Simulation summary

[r2SCAN] monoclinic Cu12Fe17RuO40 [C2/m, monoclinic], (100) face: surface energy = 1.21 J/m2
[r2SCAN+rVV10] tetragonal MgNiFeSnSe4 [P-4m2, tetragonal]: density = 5.49 g/cm³, energy above competing phases = 64 meV/atom, cohesive energy = 3.85 eV/atom, states at Fermi level = 0.40 per eV per atom
[r2SCAN+rVV10] monoclinic MoMn7As6 [C2/m, monoclinic]: volume = 16.4 Å³/atom
[r2SCAN+rVV10] triclinic Cr2Mo2Te5 [P-1, triclinic]: density = 6.96 g/cm³, energy above competing phases = 45 meV/atom, cohesive energy = 3.88 eV/atom, states at Fermi level = 0.41 per eV per atom
[r2SCAN] BaSr2MoSe6 [Pca21]: magnetic moment = 0.00 μB/atom
[the RPA on formation and cohesion (on r2SCAN's orbitals)] tetragonal FeCo4Ga3 [P4/mmm, tetragonal] (remark: from ferromagnetic hcp Co): formation energy by the RPA = -0.22 eV per atom
[r2SCAN+rVV10] orthorhombic HfTiSe3 [Pnma, orthorhombic]: volume = 22.0 Å³/atom
[r2SCAN+rVV10] rhombohedral Sn2W3O8 [R3m, rhombohedral], non-spin-polarized: formation energy = -1.91 eV/atom
[r2SCAN] Li2TiF6 [P-31c]: formation energy = -3.42 eV/atom
[r2SCAN+rVV10] CoTa2S6 [P-1]: largest atomic moment = 1.90 μB, magnetisation = 0.00 T, lead of parallel spins over the best other order = -182 meV per magnetic atom
[r2SCAN] tetragonal ReMn3Al2Ge2 [P-4m2, tetragonal]: bulk modulus = 129 GPa
[r2SCAN+U+rVV10] monoclinic LiCuO2 [C2/m, monoclinic]: bulk modulus = 97 GPa
[PET-MAD, harmonic, on a structure that the potential relaxed and DFT didn't] orthorhombic Mg4HfN4 [Pnnm, orthorhombic]: lowest optical phonon at Γ (negative if imaginary) by a learned potential = 66 cm⁻¹, highest phonon at Γ without the LO shift by a learned potential = 732 cm⁻¹, lowest phonon among the waves that double the cell (negative if imaginary) by a learned potential = 52 cm⁻¹, most imaginary phonon (negative, or 0 if there is none) by a learned potential = 0 cm⁻¹, top of the phonon spectrum by a learned potential = 770 cm⁻¹, mean phonon frequency by a learned potential = 381 cm⁻¹
[r2SCAN] Re5Os4B [P63/mmc]: density = 20.85 g/cm³, energy above competing phases = 94 meV/atom, cohesive energy = 7.59 eV/atom, states at Fermi level = 0.61 per eV per atom
[PBEsol] orthorhombic Sc2Nb3Mn9Al [Imma, orthorhombic], (110) face: surface energy = 2.89 J/m2
[r2SCAN] orthorhombic HoFeC2 [Amm2, orthorhombic]: shear modulus = 97 GPa, Young's modulus = 242 GPa
[r2SCAN] ReCN [P-3m1]: volume = 9.4 Å³/atom
[r2SCAN+rVV10] tetragonal Sn2GeAs4 [P-42m, tetragonal]: volume = 26.1 Å³/atom
[r2SCAN+U] trigonal CrRuTcO3F6 [P3c1, trigonal]: density = 4.75 g/cm³, energy above competing phases = -6 meV/atom
[r2SCAN+U+rVV10] CoSn2O6 [P21]: largest atomic moment = 2.69 μB, magnetisation = 0.06 T, lead of parallel spins over the best other order = 15 meV per magnetic atom
[r2SCAN] orthorhombic Sr2RhCu2 [Immm, orthorhombic]: computed band gap = 0.00 eV
[PBEsol+DMFT at 600 K with a fixed double counting] orthorhombic Ti2Nb7S14 [Cmcm, orthorhombic], double counting: fixed, bands: pbesol, kelvin: 600: magnetic ions' share of the states at the poorer edge of the gap by DMFT, taken as 0 if there is no gap or a wide band sets it = 0.00 %
[r2SCAN+U] Y2VMoO6 [R3]: volume = 12.4 Å³/atom
[r2SCAN] trigonal Cu6In [P-3m1, trigonal]: formation energy = 0.00 eV/atom